We ran HSE06+D3 on Ba₂AsF [R-3m, no. 166] and found that its volume is 28.3 Å³/atom.
We ran HSE06+D3 on BaCaCuGaO₃Se [P4/nmm, no. 129] and found that its volume is 14.6 Å³/atom.
When ThFe₂B₂ [Fddd, no. 70] is calculated with r²SCAN, the volume is 12.7 Å³/atom.
When CuTl₂Pb₂ [P4bm, no. 100] is calculated with r²SCAN, the volume is 26.8 Å³/atom.
We ran r²SCAN on ScBC [P6₃/mmc, no. 194] and found that its volume is 8.9 Å³/atom.
When Li₂Zr₃N₄ [P3m1, no. 156] is calculated with GGA-PBEsol, the volume is 10.8 Å³/atom.
When Sr2Pt5B2 [P4/mmm] is calculated with LDA, the volume is 17.0 Å³/atom.
We ran r²SCAN on Cr₅S₉ [R-3m, no. 166] and found that its volume is 17.7 Å³/atom.